HISS+SOC predicts that the (110) facet of TiNbPdZn (P4mm) (7.9 Å thin film) has a density of states within about 0.2 eV of the Fermi energy of 0.480 states/eV per atom.
PBEsol gives the (100) facet of Yb<sub>3</sub>Co (Pnma) (3.6 Å thin film) a density of states within about 0.2 eV of the Fermi energy of 9.975 states/eV per atom, an electron spin polarization in an energy window around E<sub>F</sub> of -49.44 % and a maximum local spin moment of 0.473 μ_B.
HSE12s gives the (101) facet of Zr<sub>3</sub>NbCu<sub>2</sub> (P4/mmm) (9.3 Å thin film) a density of states within about 0.2 eV of the Fermi energy of 0.820 states/eV per atom.
rev-vdW-DF2 predicts that the (10-11) facet of Ir<sub>3</sub>Sn<sub>4</sub> (R-3m) (10.7 Å thin film) (remark: doubtful) has a density of states within about 0.2 eV of the Fermi energy of 0.530 states/eV per atom.
HSE06 gives the (001) facet of PtCu (I4<sub>1</sub>/amd) (9.5 Å thin film) a density of states within about 0.2 eV of the Fermi energy of 0.824 states/eV per atom.
HSE12s predicts that the (110) surface of PdAuSn (I4mm) (10.0 Å film) has a density of states within about 0.2 eV of the Fermi energy of 0.237 states/eV per atom.
vdW-DF2 gives a thin film exposing the (001) face of TiTaSn (t ≈ 7 Å, outermost Sn atoms replaced with Sb) a density of states within about 0.2 eV of the Fermi energy of 0.653 states/eV per atom.
vdW-DF2 gives a thin film exposing the (110) face of MgScZr<sub>2</sub> (with a thickness of about 9 Å) a density of states within about 0.2 eV of the Fermi energy of 1.401 states/eV per atom.
MS-B86bl predicts that the (0001) surface of Ir4Ni (R-3m) (10.7 Å film) has a density of states within about 0.2 eV of the Fermi energy of 1.512 states/eV per atom.
r2SCAN gives the (10-10) facet of Y<sub>3</sub>RuGa<sub>3</sub>Ge<sub>2</sub> (P-62m) (11.9 Å thin film) a density of states within about 0.2 eV of the Fermi energy of 0.420 states/eV per atom.
HSE06 gives Pt<sub>3</sub>Ni (R-3m) a density of states within about 0.2 eV of the Fermi energy of 0.461 states/eV per atom, an electron spin polarization in an energy window around E<sub>F</sub> of -0.13 % and a maximum local spin moment of 1.340 μ_B.
HSE06 gives the (001) facet of Pt<sub>8</sub>Ni (I4/mmm) (3.9 Å thin film) a density of states within about 0.2 eV of the Fermi energy of 0.504 states/eV per atom, an electron spin polarization in an energy window around E<sub>F</sub> of 1.18 % and a maximum local spin moment of 1.585 μ_B.